{"compound": "B₄CrMo₃", "space_group": "No. 44", "method": "r2SCAN", "nearest neighbours (B–B) [Å]": 1.85, "nearest neighbours (Cr–B) [Å]": 2.21, "nearest neighbours (Mo–B) [Å]": 2.28}